Within r2SCAN meta-GGA, ordered HfNiPdIn0.5Al0.5 in P-4m2, tetragonal is found to have a V_zz(Ni) of -0.52 ×10²¹ V/m², a Ni-site field-gradient asymmetry parameter of 0.00, a modulus of the nickel nuclear quadrupole coupling e²Qq/h of 2.02 MHz, a frequency of the uppermost Ni NQR line of 1.01 MHz, a V_zz(Pd) of 1.39 ×10²¹ V/m² and a Pd-site field-gradient asymmetry parameter of 0.14.